Calculated properties

crystal; space group; case; method; remark; result
Ag3FO4S; P-43m, No. 215; under an applied pressure of 4 GPa; HISS; -; calculated E_g^dir 4.782 eV
AgCuIn2S4; I-42m, No. 121; -; HSE06; -; calculated bandgap 1.1 eV
BiBr6Na2Rb; R3, No. 146; -; r2SCAN+D3(BJ)-ATM; -; calculated bandgap 4.0 eV
m-lithium manganese dioxide; -; -; PBEsol+DMFT; not the ground state; "max. long-lived d moment (PM state) 3.878 μ_B; largest instantaneous d-electron local moment 3.957 μ_B"